DFT results

Compound & System & Theory & Strain-induced change in total energy [meV per atom] & Average in-plane stress (tensile positive) [GPa] \\
\hline
layered alpha-lithium metaaluminate & +2.4% isotropic strain within the (0001) plane & rSCAN & 13.79 & 11.78 \\